* (101) surface of α-cristobalite SiO2 with 4.9 Q³ silanols/nm², band of the Mo-N stretch of NH2 bonded to Mo (mixed with the wag of NH2 bonded to Mo; one mode per cell) at the reacting site after the step O-MoCl4* + NH3 → O-MoCl3(NH2)* + HCl (earlier: MoCl5 binds at O-H and loses Cl as HCl), 1.6 nm² cell: r2SCAN+rVV10 (remark: the product may have lower forms) share of the named motion in the band 57 %
* (0001)-oriented α-Al2O3 with a hydroxylated surface (15.3 bridging OH sites/nm²), band of the twist of CH2 bonded to two C (mixed with the rock of CH3 bonded to C; one mode per cell) at the reacting site after the step O-H* + Ru(EtCp)2 → O-Ru(EtCp)* + EtCpH, 1.4 nm² cell: r2SCAN+rVV10 (remark: the product may have lower forms) share of the named motion in the band 53 %
* NH2/NH-terminated β-Si3N4(0001) (6.0 NH2 nm⁻², 6.0 NH nm⁻²), band of the bend of NH bonded to two Si (mixed with the rock of BH2 bonded to B and N; the 3rd highest in wavenumber of 3 such; one mode per cell) at the reacting site after the step N-H* + B2H6 → N-B2H5* + H2, 1.5 nm² cell: r2SCAN+rVV10 (remark: the product may have lower forms) share of the named motion in the band 43 %
* bare (0001)-oriented Ru, band of the rock of CH3 bonded to N (mixed with the antisymmetric deformation of CH3 bonded to N; the highest in wavenumber of 3 such; 4 modes per cell) at the reacting site after the step Ti(NMe2)4 → Ti(NMe2)3* + NMe2*, 1.0 nm² cell: r2SCAN+rVV10 (remark: the product may have lower forms) share of the named motion in the band 71 %
* Si(100)-(2×1):H,OH (one of each per dimer, OH at the same end of every dimer in a row), band of the bend of OH bonded to Si (2 modes per cell) at the reacting site before the step O-H* + MoO2Cl2 → O-MoO2Cl* + HCl, 1.2 nm² cell: r2SCAN+rVV10 share of the named motion in the band 73 %
* amorphous InGaZnO4 with 6.9 OH/nm², band of the bend of OH bonded to Ga and In (mixed with the antisymmetric W-F stretch of F bonded to W; the 4th highest in wavenumber of 4 such; one mode per cell) at the reacting site before the step O-H* + O-WF5* → (O)2WF4* + HF (earlier: WF6 binds at O-H and loses F as HF), 1.2 nm² cell: r2SCAN+rVV10 (remark: one small patch, and a learned potential made the glass) share of the named motion in the band 37 %
* AlN(10-10) slab with a single H adsorbed on every top-layer N and a single NH2 on every top-layer Al, band of the wag of NH2 bonded to Al (mixed with the bend of NH bonded to Al and Mo; the lower in wavenumber of 2 such; one mode per cell) at the reacting site after the step N-H* + MoO2Cl2 → N-MoO2Cl* + HCl, 0.9 nm² cell: r2SCAN+rVV10 (remark: the product may have lower forms; less sure, as it couples to atoms that were held) share of the named motion in the band 44 %
* bare (111)-oriented Ir, band of the rock of CH3 bonded to N (the highest in wavenumber of 3 such; one mode per cell) at the reacting site before the step SiMe3* → SiMe2* + Me* (earlier: SiMe3(NMe2) dissociates at its bond to NMe2), 1.0 nm² cell: r2SCAN+rVV10 share of the named motion in the band 74 %
* bare (110)-oriented Mo, band of the in-plane vibration of H bonded to three Mo (mixed with the up-and-down vibration of H bonded to three Mo; the lower in wavenumber of 2 such; one mode per cell) at the reacting site after the step AlHMe2 → AlMe2* + H*, 1.1 nm² cell: r2SCAN+rVV10 (remark: the product may have lower forms) share of the named motion in the band 63 %
* bare bixbyite In2O3(111), band of the antisymmetric In-O stretch of O bonded to Hf and three In (mixed with the In-O stretch of O bonded to Hf and two In; one mode per cell) at the reacting site after the step HfCl4 → HfCl3* + Cl*, 1.8 nm² cell: r2SCAN+rVV10 (remark: the product may have lower forms; less sure, as it couples to atoms that were held) share of the named motion in the band 78 %
* otherwise H-covered Ge(110), band of the twist of BH2 bonded to two Ge (mixed with the wag of H bonded to B and Ge; one mode per cell) at the reacting site after the step B2H6(g) → BH3* + BH3(g) (at two bonded surface atoms (bare Ge and bare Ge)), 1.4 nm² cell: r2SCAN+rVV10 (remark: the product may have lower forms) share of the named motion in the band 44 %
* aminated monoclinic HfO2(001), with 3.8 bridging NH2 and 3.8 bridging OH per nm², band of the wag of NH2 bonded to two Hf (mixed with the twist of NH2 bonded to two Hf; one mode per cell) at the reacting site before the step N-H* + SiMe3(NMe2) → N-SiMe3* + HNMe2, 1.1 nm² cell: r2SCAN+rVV10 share of the named motion in the band 78 %